DFT results

| Formula | Space group | Case | Method | Remark | Result |
|---|---|---|---|---|---|
| magnesium chromium vanadium sulfide MgCr$_{3}$VS$_{8}$ | R3m | - | PBEsol+DMFT | - | largest lasting moment of a d shell in the paramagnet 3.053 μB; largest instantaneous moment of a d shell 3.287 μB |
| CoPtNi$_{3}$ intermetallic | R3m | (11$\bar{2}$0) facet, 5.1 Å thick film | PBEsol+DMFT | - | largest lasting moment of a d shell in the paramagnet 1.624 μB; largest instantaneous moment of a d shell 1.881 μB; mass enhancement of the quasiparticles 3.745 |
| Co$_{2}$CaBP | I4mm | (100) facet, 5.4 Å thick film | PBEsol+DMFT | - | largest lasting moment of a d shell in the paramagnet 0.294 μB; largest instantaneous moment of a d shell 1.406 μB; mass enhancement of the quasiparticles 1.412 |
| titanium sulfide TiS$_{3}$ | P2$_{1}$/m | point defect Co$_{\mathrm{Ti}}$, Co doping level: 12.5% | PBEsol+DMFT | - | largest lasting moment of a d shell in the paramagnet 0.084 μB; largest instantaneous moment of a d shell 1.452 μB |
| Co$_{6}$Pd intermetallic | R$\bar{3}$m | - | PBEsol+DMFT | - | largest lasting moment of a d shell in the paramagnet 1.143 μB; largest instantaneous moment of a d shell 1.736 μB |
| YPdGa$_{2}$ intermetallic | Cmcm | (010) facet, 15.0 Å thick film | PBEsol+DMFT | - | largest lasting moment of a d shell in the paramagnet 0.011 μB; largest instantaneous moment of a d shell 0.789 μB; mass enhancement of the quasiparticles 1.003 |
| MnCu$_{2}$GeS$_{4}$ | I$\bar{4}$2m | - | PBEsol+DMFT | - | largest lasting moment of a d shell in the paramagnet 4.758 μB; largest instantaneous moment of a d shell 4.784 μB |
| strontium manganese nitride Sr$_{3}$MnN$_{3}$ | Cmcm | point defect N$_{\mathrm{i}}^{0}$, 28 atoms per supercell | PBEsol+DMFT | - | largest lasting moment of a d shell in the paramagnet 2.024 μB; largest instantaneous moment of a d shell 2.471 μB |
| Cu2InMnSe4 | I-42m | - | PBEsol+DMFT | - | largest lasting moment of a d shell in the paramagnet 4.198 μB; largest instantaneous moment of a d shell 4.280 μB |
| strontium iron oxide Sr$_{4}$Fe$_{4}$O$_{11}$ | Cmmm | point defect Se$_{\mathrm{O}}$ (site 2 of 3), site fraction 1/22 | PBEsol+DMFT | not the ground state | largest lasting moment of a d shell in the paramagnet 4.499 μB; largest instantaneous moment of a d shell 4.552 μB |
| K2NbCl2Br4 | C2/m | (001) surface, 5.9 Å film | PBEsol+DMFT | - | largest lasting moment of a d shell in the paramagnet 0.938 μB; largest instantaneous moment of a d shell 1.637 μB |
| wolframite-type MoNiO$_{4}$ | - | point defect Cu$_{\mathrm{Mo}}$, site fraction 1/4 | PBEsol+DMFT | not the ground state | largest lasting moment of a d shell in the paramagnet 1.615 μB; largest instantaneous moment of a d shell 1.749 μB |